DFT results

Calculations on the MgO(100)/YNiSb(100) interface with r²SCAN+rVV10 yield a work of separation of 0.804 J/m², a shortest distance across of 1.99 Å and an interface dipole of -1.38 eV. With r²SCAN+rVV10, we obtain for Fm-3m Ag(111) on R-3m B(10-11) a shortest distance across of 2.30 Å and an interface dipole of -0.391 eV. Calculations on SnSe2 on MoSi2N4 with r²SCAN+rVV10 with HSE06 band edges (remark: this method failed a lab check: barrier for holes) yield a hole barrier from the lower sheet into the upper of 0.506 eV. With r²SCAN+rVV10, we obtain for the Pt(110)/YScO3(100) interface a shortest distance across of 2.01 Å and an interface dipole of 1.10 eV. Calculations on the Li3N(10-10)/InSe(0001) (P-6m2) interface with r²SCAN+rVV10 yield a work of separation of 0.388 J/m², a shortest distance across of 2.55 Å and an interface dipole of -1.57 eV. In the lab, Sc2Se3 (Fddd) shows a band gap of 2.13 eV. With DD-RSH-CAM with spin-orbit coupling, we obtain for orthorhombic Sc2Se3 in Fddd, no. 70 a calculated band gap of 1.6 eV. With r²SCAN+rVV10, we obtain for the IrTe2/1L-MoSe2 junction a unrelaxed work of separation of 0.343 J/m², a spacing of 3.38 Å, a work function of the contact of 5.08 eV and a change of vacuum level on adding the sheet of -0.287 eV. Calculations on the BaHfN2(001)/BaZrO3(100) interface, fit 3 with r²SCAN+rVV10 yield a work of separation of 1.12 J/m², a shortest distance across of 2.24 Å and an interface dipole of -1.72 eV. With DFT (r2SCAN), we obtain for MoTi deposited on a-HfO2 (remark: a learned potential made the glass; this method failed a lab check: effective work function on HfO₂) an effective work function of 3.69 eV. Calculations on NdSF(001) covered by NdS2(010), fit 2 with r²SCAN+rVV10 with HSE06 band edges (remark: 4f levels left out) yield a valence offset (film less substrate) of 1.48 eV and a conduction offset (film less substrate) of 0.439 eV. With DFT (r2SCAN), we obtain for La3AlGe in Fmmm a net magnetic moment of 0.0 μB per atom. Calculations on the HoAs(100)/MgF2(100) interface with r²SCAN+rVV10 (remark: this method failed a lab check: work of separation) yield a work of separation of 0.628 J/m². Calculations on the (010) surface of orthorhombic TiMo in Cmmm, no. 65 with DFT (r2SCAN) yield a surface energy of 2.3 J/m². Calculations on the Th3P4(110)/InP(110) interface with r²SCAN+rVV10 yield a work of separation of 1.38 J/m², a shortest distance across of 2.15 Å and an interface dipole of -0.384 eV. Calculations on the Ta(110)/CaF2(111) interface with r²SCAN+rVV10 yield a shortest distance across of 2.08 Å and an interface dipole of 1.82 eV. With r²SCAN+rVV10, we obtain for W(110) on SrHfO3(001) (orthorhombic perovskite structure) a spacing of 1.45 Å. Calculations on the interface between Dy and SiGe(110) with DFT (r2SCAN) yield an interface energy of -1.94 J/m². Calculations on the LaCuOSe(102)/BiSe2(100) interface with r²SCAN+rVV10 yield a work of separation of 0.863 J/m², a shortest distance across of 2.51 Å and an interface dipole of -0.633 eV. Calculations on Fm-3m Ag(111) on Cmce FeSi2(110), fit 2 with r²SCAN+rVV10 with HSE06 band edges (remark: this method failed a lab check: a barrier's change between two metals on one substrate) yield an electron barrier of 1.13 eV and a hole barrier of 0.491 eV. With r²SCAN+rVV10 with HSE06 band edges, we obtain for P21 HfZrO4(10-2) [ferroelectric hafnia (210)] on Pna21 MgGeN2(010) a valence offset (film less substrate) of -1.86 eV and a conduction offset (film less substrate) of -0.304 eV. With r²SCAN+rVV10, we obtain for Fd-3m C(100) on P-1 Mg2V2O7(010) a work of separation of 1.63 J/m², a shortest distance across of 1.37 Å and an interface dipole of 0.178 eV. With r²SCAN+rVV10, we obtain for the NbGa3(001)/rhombohedral LaAlO3(01-12) interface a shortest distance across of 1.97 Å. With r²SCAN+rVV10, we obtain for the PbTi3O7(100)/Rb2PtS2(001) interface a work of separation of 0.996 J/m², a shortest distance across of 2.65 Å and an interface dipole of 1.35 eV. With DFT (r2SCAN), we obtain for the interface between V5Si3 and Ge(001) an interface energy of 1.53 J/m².